First-principles data

| compound | space group | theory | result |
|---|---|---|---|
| TlBa2YF8 | I-4m2, #119 | r²SCAN | nearest-neighbour Y–F distance 2.32 Å; nearest-neighbour Ba–F distance 2.67 Å; nearest-neighbour Tl–F distance 2.77 Å |
| Cs2SnPoSe2 | C2/m, #12 | r2SCAN+rVV10 | nearest-neighbour Sn–Se distance 2.48 Å; nearest-neighbour Sn–Po distance 2.79 Å; nearest-neighbour Cs–Se distance 3.49 Å |
| ScRh2Sn | Fm-3m | r²SCAN | nearest-neighbour Rh–Sn distance 2.77 Å; nearest-neighbour Sc–Rh distance 2.77 Å |
| Y5AgTe4 | I4/m | r2SCAN+rVV10 | nearest-neighbour Ag–Y distance 2.89 Å; nearest-neighbour Y–Te distance 3.07 Å |